DFT results

N in an interstitial site at the commensurate B20 CoSi(001)/TiN(111) interface with Ti termination on the TiN side, solute coverage 1 atom per 1.15 nm², 6:15 coincidence cell, 0° rotation, TiN strained 1.5% and -2.4% by RPBE (remark: not checked against measurements; an idealized interface, with no sites tried inside the TiN; the interface was relaxed in a higher electronic state) → minimum segregation energy over all sites, referenced to an interstitial site in bulk CoSi (negative = attractive) -3.43 eV
TiH(N(CH3)2)2Cl adsorbed on Al-terminated γ-TiAl(110) by rev-vdW-DF2 → carbon–nitrogen bond length in the adsorbate 1.48 angstrom, titanium–chlorine bond length in the adsorbate 2.26 angstrom, titanium–hydrogen bond length in the adsorbate 1.99 angstrom
the gas-phase ion-pair formation e⁻ + CH2C≡CH → C2H⁻ + CH2⁺ + e⁻, parent molecule: propargyl radical by B2GP-PLYP-D3(BJ)//ωB97X-D3(BJ) (remark: not checked against measurements) → thermodynamic threshold (T = 0 K) 13.55 eV
trigonal Al3Ni2 (space group P-3m1), 0.2 at.% Al-rich by RPBE + transition-state theory with r²SCAN vibrations (remark: the same calculation in r2SCAN missed its lab check on diffusion in compounds; leaves out a mechanism that could be faster; a lower path may exist) → Ea of the formula-unit net-transport diffusivity (not tracer) at 300 °C, ∥ c 2.68 eV, base-10 logarithm of the formula-unit diffusion coefficient for net, non-tracer transport parallel to c, in cm²/s, at 100 °C -40.4, base-10 logarithm of the formula-unit diffusion coefficient for net, non-tracer transport parallel to c, in cm²/s, at 300 °C -27.5, base-10 logarithm of the formula-unit diffusion coefficient for net, non-tracer transport parallel to c, in cm²/s, at 400 °C -24.0